Computed values

## adsorbate-free Si(100) with buckled Si-Si dimers in a p(2×2) arrangement, surface Si atom (bonded to 3 Si, and to Pt of the adsorbate; 0.2 Å below the adsorbate-free surface's top heavy atom) beside intact adsorbed Pt(MeCp)Me3, surface concentration Γ = 0.85 nm⁻²
PBEsol ΔSCF on r²SCAN+rVV10 geometries results
remark: its lab check passed, but had no case like this; partly dissociated, with a bond stretched by over 18%; at best metastable, as a reacted form is lower
Si 2p3/2 core-electron binding energy (CEBE) from the adsorbate-free substrate's vacuum level on a scale anchored to one measured line: 104.02 eV
Si 2p3/2 CLS relative to the substrate component: -0.32 eV

## α-cristobalite SiO2(101) with 2.4 OSiMe3 and 2.4 OH per nm², surface Si atom (bonded to O and 2 C, and to O of the adsorbate; 1.4 Å below the adsorbate-free surface's top heavy atom) beside reacted benzaldehyde (turned into C8H9O (with CH3 from the slab, on Si)), coverage 0.61 per nm²
PBEsol ΔSCF on r²SCAN+rVV10 geometries results
remark: its lab check passed, but had no case like this; one of several forms of this termination; other products may be lower
Si 2p3/2 core-electron binding energy (CEBE) from the adsorbate-free substrate's vacuum level on a scale anchored to one measured line: 106.12 eV
Si 2p3/2 CLS relative to the substrate component: -1.46 eV